When Ag$_3$SBr [R3] is calculated with DFT (r2SCAN) (remark: doubtful), the ⟨d⟩ from the Br site to its 6 NNs is 3.044 Å.